Calculated properties

Compound & Space group & System & Functional & Result \\
\hline
CdO & Fm-3m & -1.2% biaxial strain in the (001) plane & r²SCAN & strain energy E$_s$ 2.705 meV atom⁻¹; half-trace of the in-plane stress tensor (compression negative) -2.868 GPa; near-Fermi-level density of states (DOS, window half-width ≈ 0.2 eV) 0.037 states/eV per atom \\
MgGeP$_2$ & I$\bar{4}$2d & +2.25% shear, axes [100] and [001] & MS1 & strain energy E$_s$ 2.630 meV atom⁻¹; τ 1.170 GPa \\
GaAl2N3 & P-3m1 & +1.2% shear strain between [0001] and [1-100] & r²SCAN & strain energy E$_s$ 0.690 meV atom⁻¹; τ 2.106 GPa \\
Ca$_3$GeO & Imma & (001) biaxial strain, ε$_∥$ = +2.25%, ε$_⊥$ = 0 & GGA-PBEsol & strain energy E$_s$ 9.513 meV atom⁻¹; half-trace of the in-plane stress tensor (compression negative) 3.152 GPa \\
α-GeTe & R3m & +2.25% shear strain between [0001] and [1-100] & optB88-vdW & strain energy E$_s$ 1.050 meV atom⁻¹; τ 0.486 GPa \\
Na2GeN2 & I4/mmm & +1.5% biaxial strain in the (100) plane & GGA-PBEsol & strain energy E$_s$ 2.581 meV atom⁻¹; half-trace of the in-plane stress tensor (compression negative) 1.653 GPa \\
thortveitite-type In$_2$Si$_2$O$_7$ & - & -2.4% strain applied along the [010] axis & GGA-PBEsol & strain energy E$_s$ 2.778 meV atom⁻¹; uniaxial stress σ (positive in tension) -3.047 GPa \\
Ge$_2$STe & Cm & (100) biaxial strain, ε$_∥$ = +1.5%, ε$_⊥$ = 0 & GGA-PBEsol & strain energy E$_s$ 4.054 meV atom⁻¹; half-trace of the in-plane stress tensor (compression negative) 1.861 GPa \\
BaAuIn3 & I4mm & +2% biaxial strain in the (110) plane & PET-MAD-S 1.6 (machine-learned potential) & strain energy E$_s$ 5.509 meV atom⁻¹; half-trace of the in-plane stress tensor (compression negative) 1.564 GPa \\
KCaBr3 & Cmcm & -2.25% biaxial strain in the (001) plane & WC & strain energy E$_s$ 3.670 meV atom⁻¹; half-trace of the in-plane stress tensor (compression negative) -0.868 GPa \\
Bi$_2$S$_2$Te & C2/m & +1.5% strain applied along the [100] axis & r²SCAN+D3(BJ) & strain energy E$_s$ 1.175 meV atom⁻¹; uniaxial stress σ (positive in tension) 0.885 GPa \\
Mg3N2 & P63/mmc & -0.75% biaxial strain in the (0001) plane & SevenNet-0 (machine-learned potential) & strain energy E$_s$ 1.234 meV atom⁻¹; half-trace of the in-plane stress tensor (compression negative) -2.073 GPa \\
orthorhombic tridymite (SiO$_2$) & C222$_1$ & (001) biaxial strain, ε$_∥$ = +1%, ε$_⊥$ = 0 & r²SCAN+rVV10 & strain energy E$_s$ 0.619 meV atom⁻¹; half-trace of the in-plane stress tensor (compression negative) 0.716 GPa \\
MgRuGa & Pmmm & (100) biaxial strain, ε$_∥$ = +2.4%, ε$_⊥$ = 0 & MACE-MPA-0 (machine-learned potential) & strain energy E$_s$ 12.66 meV atom⁻¹; half-trace of the in-plane stress tensor (compression negative) 4.278 GPa \\
Ba4N2HI & R-3m & +1.5% uniaxial strain along [0001] & r²SCAN & strain energy E$_s$ 1.004 meV atom⁻¹; uniaxial stress σ (positive in tension) 0.775 GPa \\
Ti2CuAl3 & R-3m & +0.75% biaxial strain in the (11-20) plane & MACE-MPA-0 (machine-learned potential) & strain energy E$_s$ 1.356 meV atom⁻¹; half-trace of the in-plane stress tensor (compression negative) 1.856 GPa \\
PdF$_4$ & Fdd2 & (001) biaxial strain, ε$_∥$ = +2.4%, ε$_⊥$ = 0 & r²SCAN+D3(BJ)-ATM & strain energy E$_s$ 6.031 meV atom⁻¹; half-trace of the in-plane stress tensor (compression negative) 3.098 GPa \\
Al3NPAs & P3m1 & +1% biaxial strain in the (11-20) plane, other dimensions held & r²SCAN & strain energy E$_s$ 2.509 meV atom⁻¹; half-trace of the in-plane stress tensor (compression negative) 2.288 GPa \\
Cd$_2$Zn$_3$S$_2$Se$_3$ & R3m & (11$\bar{2}$0) biaxial strain, ε$_∥$ = +2%, ε$_⊥$ = 0 & GGA-PBEsol & strain energy E$_s$ 8.140 meV atom⁻¹; half-trace of the in-plane stress tensor (compression negative) 2.689 GPa \\
Mg$_2$Zn$_2$S$_3$Se & Pm & +1.6% strain applied along the [010] axis & r²SCAN-L & strain energy E$_s$ 1.241 meV atom⁻¹; uniaxial stress σ (positive in tension) 1.031 GPa \\
HfGeO$_4$ & I4$_1$/a & +1.2% isotropic strain within the (001) plane & AM05 & strain energy E$_s$ 4.402 meV atom⁻¹; half-trace of the in-plane stress tensor (compression negative) 5.670 GPa \\
LT-ZrMo$_2$O$_8$ & - & +1% strain applied along the [001] axis & PET-MAD-S 1.6 (machine-learned potential) & strain energy E$_s$ 0.460 meV atom⁻¹; uniaxial stress σ (positive in tension) 0.820 GPa \\
beta-Ga$_2$O$_3$ & - & -0.8% strain applied along the [100] axis & GGA-PBEsol & strain energy E$_s$ 0.368 meV atom⁻¹; uniaxial stress σ (positive in tension) -1.107 GPa \\
HfTiRuPtSb2 & Cc & +2.4% uniaxial strain along [010] & r²SCAN+rVV10 & strain energy E$_s$ 6.385 meV atom⁻¹; uniaxial stress σ (positive in tension) 4.301 GPa \\